First-principles data

Within PBEsol, Ge3N2 (R3m, No. 160) is found to have a formation energy of 0.30 eV per atom. SrAl2Ge2 (P-3m1) was studied in PET-MAD-S 1.6 (machine-learned potential), where its formation energy equals -0.50 eV per atom. Within LDA, MoSbF (P-6m2) (remark: doubtful: it includes the strain energy of another functional's geometry) is found to have a formation energy of -0.56 eV per atom. Sc4AlN5 (R-3m) was studied in optB88-vdW (remark: doubtful: it includes the strain energy of another functional's geometry), where its formation energy equals -2.23 eV per atom. Within MACE-MPA-0 (machine-learned potential), MnZnTe2 (Cm) is found to have a formation energy of -0.32 eV per atom. Within PBE, Sc2GaN3 (P-3m1) is found to have a formation energy of -1.25 eV per atom. Within PET-MAD-S 1.6 (machine-learned potential), AlGa2As2Sb (Imm2, No. 44) is found to have a formation energy of -0.38 eV per atom. Sc4InN5 (R-3m, No. 166) was studied in PET-OMAD-S (machine-learned potential), where its formation energy equals -1.63 eV per atom.